clean β-Si3N4(0001) surface, Cl atom (bonded to B, and to Si of the surface; one of 3 alike) of intact adsorbed BCl3, coverage 0.67 per nm²; HSE06 ΔSCF on r²SCAN+rVV10 geometries (remark: not checked against measurements; the surface is metastable, as it has a lower form; at best metastable, as a reacted form is lower); ΔE_B(Cl 2p3/2) relative to B-bonded Cl in BCl3 gas -0.17 eV
rutile TiO2 with 1 B for Ti and 1 interstitial H in 8 formula units, lowest arrangement found, stress-free, space group P1, the ideal rutile cell's axes a ≤ b, single domain at 0 K and fixed strain; r²SCAN+rVV10 with PBEsol's Born charges and ε∞ (remark: this method missed its lab check; the cell is polar, so this may be a frozen ferroelectric's response; undoped rutile TiO2 comes out much too soft); orientationally averaged static dielectric constant 77.7; static dielectric constant ε_0 in the a direction 75.6; total (electronic + ionic) dielectric constant along b 86.2; zero-frequency relative permittivity for E ∥ c 71.3
dissociative attachment of a free electron to Al(GeH3)Cl2 (gas phase, products Al(GeH3)Cl⁻ and Cl); B2GP-PLYP-D3(BJ)//ωB97X-D3(BJ) (remark: not checked against measurements); thermochemical reaction threshold ΔE(0 K) 3.00 eV
amorphous In2O3, O atom (bonded to 4 In; 3.26 Å from the defect) at an O vacancy holding two H (charge +2; as one H on metal and a hydroxyl; the missing O was bonded to 4 In; nearest metals In at 1.9 Å, In at 2.2 Å, In at 2.3 Å, In at 2.5 Å and In at 3.7 Å); r²SCAN (remark: such values missed their lab check; a learned potential made the glass); ¹⁷O QCC (C_Q) -2.79 MHz; EFG tensor asymmetry 0.83
amorphous InGaZnO4 of low density (5.53 g/cm³), Zn atom (bonded to 4 O; 2.96 Å from the defect) at interstitial H (charge +1; as a hydroxyl; nearest metals In at 2.6 Å, In at 2.7 Å, Zn at 2.8 Å, Zn at 3.0 Å and In at 3.1 Å); HSE06 on r²SCAN geometries (remark: such values missed their lab check; a learned potential made the glass); ⁶⁷Zn quadrupolar coupling constant C_Q -25.2 MHz
fragmentation of gaseous CF3SH into CF3 and SH⁻ upon electron capture, parent molecule: trifluoromethanethiol; r²SCAN-D4//ωB97X-D3(BJ) (remark: not checked against measurements); thermochemical reaction threshold ΔE(0 K) 0.88 eV
corundum (Al2O3), substitutional arsenic impurity at the aluminum site, charge +1, spin 1/2, about C3 symmetry, nucleus: Al with 6 O at 1.85 to 1.97 Å, 3.54 Å from the atom with the most spin, mean of 3 alike; HSE06 (remark: this charge is never the stable one); net unpaired spin inside the atomic Voronoi polyhedron 0.002 electrons; p contribution to the site's PAW-sphere spin magnetisation 0.001 electrons; integrated d spin density inside the atomic PAW sphere 0.001 electrons
NNb2 (P-31m), silver diffusing by the vacancy mechanism, on Nb's site, paired with a vacancy of Nb, rich limits set by the pure elements or spontaneous vacancies, ignoring other compounds; RPBE on r²SCAN geometries (remark: the same calculation in r2SCAN missed its lab check; diffusion in real samples may be far faster); Nb-rich activation energy for diffusion via equilibrium vacancies 5.53 eV; N-rich activation energy for diffusion via equilibrium vacancies 4.31 eV
Si2Ti (Cmcm), native silicon interstitial; r²SCAN (remark: not checked against measurements); migration volume ΔV_m along [001] 0.0 Å^3; attempt frequency ν* along the c axis (Vineyard) 5.5 THz; modulus of the saddle-point imaginary phonon frequency for c-axis migration 4.5 THz
zinc blende AsB, interstitial hydrogen, neutral, 1 unpaired electron, 1e20 defects/cm³; PBEsol (partly with r²SCAN force constants) + T-matrix and Boltzmann transport (remark: the same calculation in r2SCAN missed its lab check; leaves out scattering by the defect's spin or reorientation; from a small supercell, whose images affect the defect strongly; rough, as an atom is too loosely held to be harmonic); ⟨τ_ph-def⁻¹⟩ at 1.5 THz 0.28 ns⁻¹; ⟨τ_ph-def⁻¹⟩ at 2 THz 1.1 ns⁻¹; ⟨τ_ph-def⁻¹⟩ at 3 THz 14 ns⁻¹; ⟨τ_ph-def⁻¹⟩ at 4 THz 90 ns⁻¹; ⟨τ_ph-def⁻¹⟩ at 6 THz 33 ns⁻¹; ⟨τ_ph-def⁻¹⟩ at 8 THz 25 ns⁻¹
clean (100)-oriented TiN surface, O atom (bonded to C) of intact adsorbed CO, coverage 0.86 per nm²; PBEsol ΔSCF on r²SCAN+rVV10 geometries (remark: not checked against measurements); O 1s XPS chemical shift referenced to O bonded to C in the free CO molecule after addition of the adsorbate-free surface's work function -6.77 eV
dissociation step *CHCC → *CHC + *C on the (111) facet of Al3Sc terminated by both Al and Sc; r²SCAN+rVV10//rev-vdW-DF2 (remark: not checked against measurements; an adsorbed atom has sunk below the surface); reaction energy with each species adsorbed separately 0.00 eV
AlI dissociation step on Al-terminated Al3Ti(110) (AlI(a) → Al(a) + I(a)); rev-vdW-DF2 (remark: this method missed its lab check); E_a from the adsorbed reactant 0.52 eV; apparent activation barrier, referenced to the gas-phase reactant -1.68 eV
2×1-reconstructed Si(100) slab with both atoms of every dimer singly H-terminated, C atom (in C12H30HfN3; bonded to 2 H, N and C; one of 6 alike) of the adsorbed product of the step Si-H* + Hf(NEt2)4 → Si-Hf(NEt2)3* + HNEt2, coverage 0.85 per nm²; PBEsol ΔSCF on r²SCAN+rVV10 geometries (remark: not checked against measurements; the product may have lower forms); core-level C 1s binding-energy shift (relative to C bonded to 2 H, N and C in gaseous Hf(NEt2)4) 0.15 eV
RuCp2 adsorbed on a free monolayer of h-BN, coverage 0.74 per nm², intact; r²SCAN+rVV10; slab deformation energy 0.00 eV; ΔE_def of the adsorbate 0.00 eV; adsorbate-surface interaction energy E_int at the adsorbed geometry -0.45 eV; dispersion component of the adsorption energy from the nonlocal correlation functional -0.33 eV
Re at the Σ11 (332)[1-10] STGB in bcc Mo, substituting for Mo 1.9 Å from the boundary plane, one solute atom per 0.93 nm²; r²SCAN (remark: this method missed its lab check); E_seg vs. substitutional solute in bulk Mo (E_seg < 0: segregation favored) -0.26 eV
the gas-phase ion-pair formation e⁻ + AlMe(dmae) → Al(dmae)⁺ + CH3⁻ + e⁻, dmae: 2-dimethylaminoethoxo; ωB97M-V//ωB97X-D3(BJ) (remark: not checked against measurements); thermochemical reaction threshold ΔE(0 K) 8.49 eV
pair of neutral Cd and I atoms in vacuum, lowest electronic state found, relative to the separate atoms; scalar-relativistic ωB97M-V (remark: not checked against measurements); interatomic potential energy U(r) at r = 0.35 Å 9355.4 eV; interatomic potential energy U(r) at r = 0.4 Å 6518.6 eV; interatomic potential energy U(r) at r = 0.45 Å 4735.0 eV; interatomic potential energy U(r) at r = 0.5 Å 3517.9 eV; interatomic potential energy U(r) at r = 0.6 Å 1996.5 eV; interatomic potential energy U(r) at r = 0.7 Å 1165.5 eV
gas-phase dissociation P(iPr)Cl2⁺ → PCl2⁺ + iPr; ωB97M-V//ωB97X-D3(BJ) (remark: not checked against measurements); ΔE_diss(0 K) 2.52 eV
dissociative electron attachment to gas-phase SiCl3(OSiH3) yielding Cl⁻ and SiCl2(OSiH3); ωB97M-V//ωB97X-D3(BJ) (remark: not checked against measurements); thermochemical reaction threshold ΔE(0 K) 1.31 eV
amorphous indium gallium zinc oxide with an atomic ratio of In:Ga:Zn = 10:1:1, O atom (bonded to 3 In and 1 Zn; 3.69 Å from the defect) at interstitial H (charge +1; as a hydroxyl; nearest metals Zn at 2.2 Å, In at 2.6 Å, In at 2.7 Å, In at 2.8 Å and In at 2.9 Å); HSE06 on r²SCAN geometries (remark: such values missed their lab check; a learned potential made the glass; the sign means little, as η is near 1); ¹⁷O QCC (C_Q) 3.19 MHz
amorphous indium gallium zinc oxide with an atomic ratio of In:Ga:Zn = 5:1:6, O atom (bonded to 1 In and 2 Zn at 1.92 to 2.04 Å), defect-free, quenched sample 1; HSE06 on r²SCAN geometries (remark: such values missed their lab check; a learned potential made the glass; the sign means little, as η is near 1); ¹⁷O QCC (C_Q) -2.53 MHz
NiSi2 (Fm-3m), freestanding 1.86-nm-thick (111)-oriented thin film, 18 atomic layers, both faces Si-terminated and cut 0.78 Å above the next Ni layer, 300 K, current along [10-1]; PBEsol on rescaled r²SCAN geometries (remark: not checked against measurements); ballistic-limit G/W (chemical potential shift Δμ = -0.2 eV) 10.4 G₀/nm; ballistic-limit G/W (chemical potential shift Δμ = -0.1 eV) 11.9 G₀/nm; ballistic-limit G/W (chemical potential shift Δμ = +0.1 eV) 12.9 G₀/nm; ballistic-limit G/W (chemical potential shift Δμ = +0.2 eV) 13.3 G₀/nm
gaseous Ru(PhEt)(dmbd), name: (2,3-dimethylbutadiene)(ethylbenzene)ruthenium; binary-encounter-Bethe (BEB) theory on Hartree-Fock orbitals with an ωB97M-V threshold (remark: not checked against measurements; Hartree-Fock's electronic state may differ from DFT's); σ_ion (total, electron impact, 8 eV) 0.428 Å²; σ_ion (total, electron impact, 10 eV) 1.49 Å²; σ_ion (total, electron impact, 12 eV) 3.29 Å²; σ_ion (total, electron impact, 15 eV) 6.86 Å²; σ_ion (total, electron impact, 20 eV) 14.8 Å²; σ_ion (total, electron impact, 30 eV) 26.6 Å²
AsIn, substitutional vanadium impurity at the indium site, with the pure elements as reservoirs; rev-vdW-DF2 with HSE06 band edges (remark: not checked against measurements); formation energy with the Fermi level at midgap 0.84 eV; stable charge state q at midgap E_F 0.00 e
freestanding (011)-oriented monoclinic ZrO2 (P21/c) thin film with a thickness of 8 cation layers, with 1 × (O replaced by NH) on each face per 38 Å² cell; PBEsol on r²SCAN+rVV10 geometries (remark: not checked against measurements); E_surf (mean of both faces, relative to the crystal and free NH3 and H2O at 0 K) 1.92 J/m²; ΔE vs. bulk m-phase (P21/c) and free NH3 and H2O at 0 K 567.1 meV per cation; E(products) − E(reactants) per O replaced by NH when the bare slab reacts with NH3 and liberates H2O 1.009 eV
Hf0.5Zr0.5O2:Ca (3.12 cat%) in the monoclinic P21/c phase with compensating V_O on 1.56% of sites, clamped to the polar phase's (001) plane at -3% biaxial strain, in its own lowest orientation, one quasi-random Zr16Hf15CaO63 cell; r²SCAN+rVV10 (remark: not checked against measurements); ε_r^S (static, mean) 17.3; strain-clamped static relative permittivity normal to the film, longest cell axis out of plane and unique twofold axis in plane 15.1; orientationally averaged ε_∞ 4.72; smallest principal value of ε_r^S (static) 14.8; intermediate principal clamped static permittivity ε^S 18.0; largest principal static ε_r at constant strain 19.0
free-standing (001) slab of polar orthorhombic (Pca21) HfO2 with 6 cation layers, polar axis c, with 1 H2O taken up on each face and 1 × (H⁺ taken off on the positive face and H⁺ added on the negative face) per 26 Å² cell; LDA on r²SCAN+rVV10 geometries (remark: not checked against measurements; rough, as the bare film leaves this phase); energy change per cell on H2O uptake, relative to the bare film (negative if favourable) -3.755 eV
gaseous AlH(CF3), name: hydrido(trifluoromethyl)aluminium; ωB97X-D3(BJ); Al partial atomic charge (Hirshfeld) 0.41 e; H partial atomic charge (Hirshfeld) -0.14 e; q_Hirshfeld(CF3) -0.27 e; Hirshfeld spin population on the Al atom 0.80; Hirshfeld spin population on the H atom 0.09; spin population on CF₃ (Hirshfeld) 0.10
Ti(CH3)Cl3* → TiCl3* + CH3* on Al-terminated γ-TiAl(110); rev-vdW-DF2; d_TS(Ti-C), breaking bond 3.58 Å; ν_imag of the transition state (magnitude, slab frozen) 47 cm^-1; q_ads(TS), net Bader charge -1.87 e; E_ZPE(TS) − E_ZPE(IS) -0.05 eV
Ga-substituted Si3Ge (P-4m2, 1.04% of Si atoms replaced, dopant density 3.8×10²⁰ cm⁻³), ordered alloy, periodic array of neutral dopants, site beside 2 Si and 2 Ge, at the undoped r2SCAN lattice, site symmetry mm2, no spin-orbit coupling; r²SCAN (remark: not checked against measurements; another form is close in energy, and other methods may prefer it); hole Fermi energy (E_v − E_F) with the acceptors replaced by host atoms and their holes compensated by jellium 0.187 eV
gaseous TaF4(OSiMe3)⁺, doublet, rearranged, cation of: tetrafluoro(trimethylsiloxo)tantalum; ωB97X-D3(BJ); Ta partial atomic charge (Hirshfeld) 1.12 e; minimum Hirshfeld atomic charge q(F) -0.15 e; most positive Hirshfeld charge on a single F atom -0.12 e; Hirshfeld spin population on the Ta atom 0.01; Hirshfeld N_α − N_β for each F atom 0.00